tetragonal CuPt6Fe (space group P4/mmm), Co on the Fe site, 1/4 substitution by PBEsol => electronic density of states near the Fermi level (within about 0.4 eV) 0.932 states/eV per atom, spin polarization near the Fermi level -13.83 %, net spin magnetisation per cell 14.91 μB, maximum spin magnetic moment on a single atom 3.201 μB
tetragonal Cu4ScP2 (space group P42/mnm), neutral vacant Cu site, 28-atom supercell by r²SCAN => electronic density of states near the Fermi level (within about 0.4 eV) 0.264 states/eV per atom
monoclinic Au3CuCo3Sc2 (space group Cm) by r²SCAN => electronic density of states near the Fermi level (within about 0.4 eV) 0.547 states/eV per atom, spin polarization near the Fermi level -27.30 %, maximum spin magnetic moment on a single atom 1.722 μB
orthorhombic Ni8Fe3Mn (space group F222) by r²SCAN => electronic density of states near the Fermi level (within about 0.4 eV) 0.680 states/eV per atom, spin polarization near the Fermi level -57.33 %, maximum spin magnetic moment on a single atom 3.563 μB
trigonal Ta2N (space group P-31m), O on the N site (site 2 of 2), 1/9 substitution by HISS+SOC => electronic density of states near the Fermi level (within about 0.4 eV) 0.318 states/eV per atom
triclinic Zn10Cu2Mg (space group P-1) by HISS => electronic density of states near the Fermi level (within about 0.4 eV) 0.261 states/eV per atom
orthorhombic CuZr2Ge4 (space group Cmcm) by LDA => electronic density of states near the Fermi level (within about 0.4 eV) 0.305 states/eV per atom
orthorhombic ordered SrMg0.25Zn0.75 (space group Pmm2), neutral antisite Mg on the Sr sublattice (next to 7 Zn), 32-atom supercell by HSE06 => electronic density of states near the Fermi level (within about 0.4 eV) 0.711 states/eV per atom